r²SCAN predicts that W$_{2}$Au (C2/m) has a mean first-shell distance at the W site of 2.877 Å.
r2SCAN+rVV10 gives SnWSSe3 (Pm) a mean first-shell distance at the W site of 2.259 Å.
r²SCAN predicts that ZrW$_{3}$O$_{8}$ (Cm) has a mean first-shell distance at the W site of 2.023 Å.